Calculated properties

* bixbyite In2O3 (space group Ia-3), C on O's site next to F on O's site, charge -1, C1 symmetry: RPBE at r²SCAN's lattice mean distance from C to 4 In neighbours (for the defect's C) 2.125 Å, mean distance from F to 2 In neighbours (for the defect's F) 2.225 Å